Computed values

Crystal; Symmetry; Case; Method; Remark; Work function [eV]
orthorhombic CrCoP (chromium cobalt phosphide); Pnma, No. 62; (010) slab, 3.5 Å thick; r2SCAN; doubtful; 4.6
PtSe4; -; Sb substituting for Pt in a sheet, 1 in 4; PBEsol; -; 4.9
tetragonal ZrIn2Al intermetallic; I4/mmm, No. 139; (100) slab, 6.2 Å thick; SCAN+rVV10; -; 4.3
(11-20) rhombohedral Hf2CSb surface; R-3m, No. 166; 8.5 Å thick; HSE06; -; 4.1
La2RhSn4; Amm2; (110) surface, 6.5 Å film; optB88-vdW; -; 3.8
orthorhombic BaCu2Si (barium copper silicide); Pmmn, No. 59; (100) slab, 6.2 Å thick; HSE06; -; 3.1
AgCu2Sn4; R-3m; (10-11) surface, 3.7 Å film; r2SCAN; -; 4.4
orthorhombic PuOsB4 (plutonium osmium boride); Cmmm, No. 65; (010) slab, 9.4 Å thick; PBEsol; not the ground state; 3.2
trigonal MgAu2AgAl2 intermetallic; P-3m1, No. 164; (10-10) slab, 3.9 Å thick; PBEsol; doubtful; 4.2
tetragonal SrRuZnP (strontium ruthenium zinc phosphide); P4/nmm, No. 129; (101) slab, 11.1 Å thick; r2SCAN; -; 3.6
YZnSn2; -; (100) film, about 9 Å thick; PBEsol; -; 3.9
TaNi; P4/nmm; (001) surface, 11.5 Å film; r²SCAN+rVV10; -; 4.7
(11-20) trigonal TiNbCAs surface; P-3m1, No. 164; 8.1 Å thick; r2SCAN; -; 4.2
(100) orthorhombic YB2C surface; Pbam, No. 55; 6.7 Å thick; LDA; -; 2.9
monoclinic NbMoS2Se2; C2/m, No. 12; two-dimensional (2D) nanosheet, 1 ML; vdW-DF-cx; doubtful; 5.9
BaNiF6 (barium nickel fluoride); -; slab model of the (11-20) surface, approx. thickness 11 Å, Cl instead of the outermost F; optB88-vdW; -; 5.9
tetragonal CaPt2Ga2 intermetallic; P4/nmm, No. 129; (100) slab, 6.1 Å thick; r²SCAN+rVV10; -; 4.0
tetragonal MnCo4 intermetallic; I4/m, No. 87; (110) slab, 11.6 Å thick; HSE12; -; 4.2
orthorhombic MnFe2Co3 intermetallic; Cmmm, No. 65; (010) slab, 8.0 Å thick; LDA; -; 5.0
Ta5Sn; Cmmm; (010) surface, 13.7 Å film; r2SCAN; -; 5.0
monoclinic NbSn2S6 (niobium tin sulfide); C2/m, No. 12; two-dimensional (2D) nanosheet, 1 ML; r²SCAN+rVV10; -; 5.8
orthorhombic ScPtGa intermetallic; Pnma, No. 62; (010) slab, 4.3 Å thick; r²SCAN+SOC; -; 4.3
tetragonal Sr2MgZn intermetallic; P4/mmm, No. 123; (110) slab, 8.2 Å thick; HSE06; -; 2.7
CoPt3Ni2; C2/m; (100) surface, 19.4 Å film; PBEsol; -; 5.4
monoclinic In2Al intermetallic; C2/c, No. 15; (001) slab, 13.3 Å thick; HSE06; -; 3.9
MgSc3In2 intermetallic; -; slab model of the (110) surface, approx. thickness 8 Å, Ga instead of the outermost In; r2SCAN; -; 3.8
tetragonal ScZrIn intermetallic; I4mm, No. 107; (100) slab, 6.6 Å thick; r2SCAN; -; 3.4
hexagonal Y3PdAl5 intermetallic; P-62m, No. 189; (10-10) slab, 6.0 Å thick; r2SCAN; -; 3.2
Zr3Pd5; P4/mmm; (110) surface, 9.7 Å film; r2SCAN; -; 4.1
rhombohedral VTa2NbC4 (vanadium tantalum niobium carbide); R-3m, No. 166; (11-20) slab, 4.6 Å thick; r2SCAN; -; 4.1
Mg4ZnIn5; P-1; (100) surface, 10.1 Å film; HSE06; -; 3.8
hexagonal Ta2PdAl3 intermetallic; P6_3/mmc, No. 194; (10-10) slab, 13.4 Å thick; PBEsol; -; 4.2